Simulation summary

Ta2FeCoCu4 (space group Cmmm) was studied in PET-OMat-S (machine-learned potential), where its softest optical mode frequency at q = 0 (negative if unstable) equals -52.85 cm^-1.